DFT results

At the DD-PBE0 level, F_O in a-In2O3 (O site initially coordinated by four In (2.13, 2.14, 2.31, 2.34 Å), Fermi level at the CBM, chemical potentials from ½F2 and ½O2) (remark: a learned potential made the glass; not checked against measurements; one site in one model; the ion has left its site, so it's more like an interstitial near a neutral vacancy) shows a defect formation energy E^f[X^q] for q = -1 of -0.38 eV.
At the RPBE//rev-vdW-DF2 level, CH2C(CH2)N adsorbed on θ-CuAl2(001) with Al termination (remark: the same calculation in rev-vdW-DF2 missed its lab check; the surface itself rearranges) shows a formation energy referenced to gas-phase CH4, NH3 and H2 of 2.90 eV.
According to optB88-vdW//rev-vdW-DF2, Ir(CH3C(O)CC(CH3)O)(acac)2 adsorbed on Ir(111) (acac: acetylacetonate) (remark: the same calculation in rev-vdW-DF2 missed its lab check) has a reaction energy to form it from solid iridium and gaseous CH4, H2O and H2 of 14.03 eV.
At the HISS level, an interstitial N2 molecule in amorphous InGaZnO4 of low density (5.53 g/cm³) (at a site beside a void where it rests at charge 0 as an N2 molecule, with N bonded to no metal, and N bonded to no metal, Fermi level at the conduction band minimum, against N2 gas) (remark: a learned potential made the glass; not checked against measurements; without dispersion; one site in one model; includes a lasting rearrangement of the glass) shows a defect formation energy E^f[X^q] for q = 0 of 0.57 eV.
At the HISS level, the nitrogen-on-oxygen substitutional defect in amorphous indium-gallium-zinc oxide (In:Ga:Zn molar ratio of 2:1:3) (O site with Zn–O = 1.89 Å and In–O = 2.05, 2.12 Å before defect formation, EF = E_CBM, chemical potentials from ½N2 and ½O2) (remark: a learned potential made the glass; not checked against measurements, and a related check on crystals missed; one site in one model) shows a defect formation energy E^f[X^q] for q = +1 of 5.66 eV and a defect formation energy E^f[X^q] for q = -1 of 4.58 eV.
At the rev-vdW-DF2 level, AlO adsorbed on the Mo(111) surface (remark: this method missed its lab check) shows a ΔEf (vs. Al(s), H2O(g), H2(g)) of -2.73 eV.
According to DD-PBE0, F on O's site in amorphous In-Zn oxide (In:Zn = 5:1) (at an O site originally bonded to In at 2.06 Å, In at 2.13 Å, In at 2.24 Å, Fermi level at the conduction band minimum, against ½F2 and ½O2) (remark: a learned potential made the glass; not checked against measurements; one site in one model) has a defect formation energy E^f[X^q] for q = +1 of -1.52 eV and a defect formation energy E^f[X^q] for q = -1 of 1.19 eV.
At the rev-vdW-DF2 level, Pt(CH2)(CH3)(cod) adsorbed on Si-terminated PtSi(011) (axes b < a < c) (cod: 1,5-cyclooctadiene) (remark: this method missed its lab check) shows a ΔEf (vs. Pt(s), CH4(g), H2(g)) of 7.75 eV.
At the rev-vdW-DF2 level, SiIOCH3 on Si-terminated TaSi2(10-12) (remark: this method missed its lab check; a pose with a barely broken bond is lower; some starts fell apart, so it may be short-lived) shows a formation energy relative to CH4(g), H2O(g), SiH4(g), HI(g) and H2(g) of -1.36 eV.
At the HISS level, V_O near the Si4O5N2/Si(001) interface (0.6 Å into the Si from interface 2, at a site bonded to 2 Si, Fermi level at the VBM of Si, against O2 molecules) (remark: one site in one model; a nearby site is lower; a lower state of another sort isn't counted; not checked against measurements) shows an E^f (q = 0) of 4.41 eV.
At the HSE level, the F_O defect in a-Ga-Zn-O (Ga/Zn = 1/1) (O site with Ga–O = 1.91 Å and Zn–O = 1.98, 2.00, 2.02 Å before defect formation, EF = E_CBM, chemical potentials from ½F2 and ½O2) (remark: a learned potential made the glass; not checked against measurements; one site in one model) shows a defect formation energy E^f[X^q] for q = +1 of -0.58 eV and a defect formation energy E^f[X^q] for q = -1 of 0.82 eV.
According to RPBE//rev-vdW-DF2, CH3CH/C49-TiSi2(021) (Si-terminated, a < c < b) (remark: the same calculation in rev-vdW-DF2 missed its lab check) has a ΔE_form (ref. CH4(g) and H2(g)) of 1.98 eV.
According to HSE06 (relaxed in HSE06), interstitial O2 in amorphous In-Zn-O (In:Zn = 1:1) (at a site beside a void where it rests at charge 0 as a triplet O2 molecule, with O bonded to In at 2.60 Å, and O bonded to Zn at 2.29 Å, Zn at 2.40 Å, Fermi level at the conduction band minimum, against O2 gas) (remark: a learned potential made the glass; not checked against measurements, and a related check on crystals missed; without dispersion; one site in one model; includes a lasting rearrangement of the glass) has a defect formation energy E^f[X^q] for q = -1 of 1.00 eV.
At the rev-vdW-DF2 level, CH3C(C)C adsorbed on the Rh(111) surface (remark: this method missed its lab check) shows a ΔE_form (ref. CH4(g) and H2(g)) of 4.14 eV.
At the optB88-vdW//rev-vdW-DF2 level, CH2C on β-Mo2N(001) with both Mo and N atoms in the terminating layer (remark: the same calculation in rev-vdW-DF2 missed its lab check) shows a ΔE_form (ref. CH4(g) and H2(g)) of 1.26 eV.
According to r2SCAN+rVV10//rev-vdW-DF2, atomic H coadsorbed with 5.9 preadsorbed O atoms per nm² on Ru(0001) (1.02 nm² surface supercell) (remark: the same calculation in rev-vdW-DF2 missed its lab check on clean surfaces) has an energy of formation from H2(g) of -0.40 eV and a change in adsorbate binding energy from the clean surface (positive = weakened, negative = strengthened) of 0.33 eV.